DFT results

crystal, space group, method, result, experimental value
CrB-type tantalum monoboride, -, DFT-PBE, mass per unit volume 14.02 g/cm³; decomposition energy ΔEd (compound minus competing phases) -64 meV per atom; atomisation energy per atom 8.01 eV/atom; total DOS at the Fermi energy 0.22 per eV per atom, "density 14 g/cm³ (CrB type, pycnometer)"
delafossite CuLaO2, -, DFT-PBEsol, mass per unit volume 5.50 g/cm³, -
BeInF5, Pnma, r2SCAN+rVV10, mass per unit volume 3.99 g/cm³; atomisation energy per atom 4.68 eV/atom, -
LiAlS2, Pna21, DFT-r2SCAN, mass per unit volume 2.05 g/cm³; decomposition energy ΔEd (compound minus competing phases) -89 meV per atom; atomisation energy per atom 4.24 eV/atom, -